DFT results

## (11-20)-oriented rhombohedral NiAgCu3 surface (R3m, rhombohedral), 3.9 Å thick layer
DFT-r2SCAN results
mean distance to the nearest neighbour: 2.438 Å
distance between the film's outermost nuclei: 2.998 Å
shortest distance between two atoms: 2.236 Å

## Ti3In (Pm-3m), (111) surface, 4.7 Å film
DFT-r2SCAN results
mean distance to the nearest neighbour: 2.724 Å
distance between the film's outermost nuclei: 3.071 Å
shortest distance between two atoms: 2.647 Å

## (110)-oriented cubic ZrCuGa surface (F-43m, cubic), 6.3 Å thick layer
DFT-r2SCAN results
mean distance to the nearest neighbour: 2.521 Å
distance between the film's outermost nuclei: 4.279 Å
shortest distance between two atoms: 2.482 Å

## (0001)-oriented rhombohedral Au3Al2 surface (R-3m, rhombohedral), 10.3 Å thick layer
DFT-r2SCAN results
mean distance to the nearest neighbour: 2.607 Å
distance between the film's outermost nuclei: 7.734 Å
shortest distance between two atoms: 2.590 Å

## (110)-oriented orthorhombic Cu2HgGeSe2Te2 surface (Fmm2, orthorhombic), 14.9 Å thick layer
DFT-r2SCAN results
mean distance to the nearest neighbour: 2.466 Å
distance between the film's outermost nuclei: 14.60 Å
shortest distance between two atoms: 2.335 Å

## SrCa4Au2, (001) slab, roughly 8 angstroms thick, using the ordered phase's crystallographic axes, outermost calcium atoms replaced by yttrium
DFT-PBEsol results
mean distance to the nearest neighbour: 2.945 Å
height between the outermost atoms: 6.918 Å
distance from a replaced site to the nearest atom of the rest of the film: 2.736 Å

## (100)-oriented monoclinic Sr2O5I surface (C2, monoclinic), 9.1 Å thick layer
DFT-r2SCAN results
mean distance to the nearest neighbour: 2.043 Å
distance between the film's outermost nuclei: 7.878 Å
shortest distance between two atoms: 1.835 Å

## (110)-oriented cubic TaRu2Fe surface (Fm-3m, cubic), 8.6 Å thick layer
DFT-PBEsol results
mean distance to the nearest neighbour: 2.574 Å
distance between the film's outermost nuclei: 6.512 Å
shortest distance between two atoms: 2.546 Å

## (100)-oriented tetragonal BaIn3Bi surface (I4mm, tetragonal), 7.3 Å thick layer
DFT-PBEsol results
mean distance to the nearest neighbour: 3.114 Å
shortest distance between two atoms: 2.908 Å

## (110)-oriented cubic CoV surface (Pm-3m, cubic), 8.1 Å thick layer
DFT-r2SCAN results
remark: doubtful
mean distance to the nearest neighbour: 2.439 Å
distance between the film's outermost nuclei: 6.194 Å
shortest distance between two atoms: 2.402 Å

## (10-10)-oriented trigonal Ta4W2Mo3 surface (P-3m1, trigonal), 15.6 Å thick layer
DFT-r2SCAN results
mean distance to the nearest neighbour: 2.681 Å
distance between the film's outermost nuclei: 14.15 Å
shortest distance between two atoms: 2.494 Å

## (001)-oriented monoclinic LaIn3Bi2 surface (C2/c, monoclinic), 4.6 Å thick layer
DFT-r2SCAN results
mean distance to the nearest neighbour: 3.014 Å
distance between the film's outermost nuclei: 2.933 Å
shortest distance between two atoms: 2.956 Å

## (101)-oriented tetragonal La5Cu4Zn surface (P4/mmm, tetragonal), 7.1 Å thick layer
DFT-r2SCAN results
mean distance to the nearest neighbour: 2.805 Å
distance between the film's outermost nuclei: 5.839 Å
shortest distance between two atoms: 2.470 Å

## (110)-oriented tetragonal Rh4Cu surface (I4/m, tetragonal), 4.2 Å thick layer
DFT-r2SCAN results
mean distance to the nearest neighbour: 2.536 Å
distance between the film's outermost nuclei: 3.002 Å
shortest distance between two atoms: 2.528 Å

## (100)-oriented tetragonal CaAuZn3 surface (I4mm, tetragonal), 6.1 Å thick layer
DFT-r2SCAN results
mean distance to the nearest neighbour: 2.622 Å
distance between the film's outermost nuclei: 4.156 Å
shortest distance between two atoms: 2.475 Å

## monoclinic Hf3SnSe6Te2 (Cm, monoclinic), 2D sheet, N = 2 layers
r²SCAN+D3(BJ) results
mean distance to the nearest neighbour: 2.703 Å
height between the outermost atoms: 9.926 Å
mean spacing of the layers: 6.457 Å

## (11-20)-oriented trigonal NaFeO6I surface (P312, trigonal), 10.0 Å thick layer
DFT-r2SCAN results
mean distance to the nearest neighbour: 1.875 Å
distance between the film's outermost nuclei: 9.922 Å
shortest distance between two atoms: 1.609 Å

## monoclinic Sn2S2SeTe (Pm, monoclinic), 2D sheet, N = 2 layers
r²SCAN+D3(BJ) results
mean distance to the nearest neighbour: 2.672 Å
height between the outermost atoms: 9.538 Å
mean spacing of the layers: 6.271 Å

## monoclinic strontium carbonate (SrCO3) (P21/m, monoclinic), (010) facet, 5.1 Å thick layer
DFT-HSE06 results
mean distance to the nearest neighbour: 1.507 Å
distance between the film's outermost nuclei: 4.530 Å
shortest distance between two atoms: 1.254 Å

## (110)-oriented tetragonal SrCa5Zn4 surface (P4/mmm, tetragonal), 7.8 Å thick layer
DFT-r2SCAN results
mean distance to the nearest neighbour: 3.183 Å
distance between the film's outermost nuclei: 6.318 Å
shortest distance between two atoms: 3.013 Å

## (100)-oriented tetragonal SrLaNiO4 surface (I4mm, tetragonal), 9.5 Å thick layer
DFT-r2SCAN results
mean distance to the nearest neighbour: 2.091 Å
distance between the film's outermost nuclei: 8.012 Å
shortest distance between two atoms: 1.841 Å

## Zr4NiGa (P4/mcc), (101) surface, 8.2 Å film
DFT-r2SCAN results
mean distance to the nearest neighbour: 2.669 Å
distance between the film's outermost nuclei: 6.778 Å
shortest distance between two atoms: 2.516 Å

## (010)-oriented monoclinic PdAuBi4 surface (P21/c, monoclinic), 3.4 Å thick layer
DFT-r2SCAN results
mean distance to the nearest neighbour: 2.682 Å
distance between the film's outermost nuclei: 1.600 Å
shortest distance between two atoms: 2.626 Å

## (311)-oriented L12 Pt3Al surface, 4.7 Å thick layer
DFT-r2SCAN results
mean distance to the nearest neighbour: 2.441 Å
distance between the film's outermost nuclei: 3.018 Å
shortest distance between two atoms: 2.377 Å